Computed values

- alpha-zinc metaphosphate (#15): r²SCAN ε(0) 6.8
- MgB8O6 (C2/m): r²SCAN net magnetization 0.00 μ_B/atom